Within r2SCAN+rVV10, an Al dopant on a Co site (site 1 of 2) in NiCo3Si8 [P4/mmm] (1-in-12 replacement) is found to have a substitution energy of 2.92 eV. P substituting for Se in NaHSe [Ama2] (1 in 16) was studied in DFT (r2SCAN), where its net μ_spin per cell equals 1 μ_B. Within r2SCANh, SnMgGeO3 [Cm] is found to have a 50th-percentile optical transition energy of 6.212 eV. A (110) surface slab of In3PtY4 (thickness: approx. 10 Å, indexing: ordered cell, substitution: Lu for outermost Y) was studied in hybrid DFT (HSE06), where its calculated band-gap energy equals 0.00 eV. Within BLYP, I substituting for Se in BeZnSe2 [P-4m2] (1 in 16) (remark: doubtful: it includes the strain energy of another functional's geometry) is found to have a substitution energy of 2.96 eV. A neutral Mo monovacancy in Mo2Ta2C3 [P-1] (simulation box of 28 atoms) was studied in DFT-PBEsol, where its electronic DOS in a window of about ±0.4 eV centered on the Fermi energy equals 0.392 states/eV per atom. A substitutional La dopant (12-fold site) in A15 W (x_La = 12.5%) was studied in MGGAC, where its electronic DOS in a window of about ±0.4 eV centered on the Fermi energy equals 0.845 states/eV per atom. Within DFT-PBEsol, an Ag dopant on a Fe site (site 3 of 3) in NiPt2Fe2Mn [P4/mmm] (1-in-16 replacement) (remark: not the ground state) is found to have a substitution energy of 0.97 eV.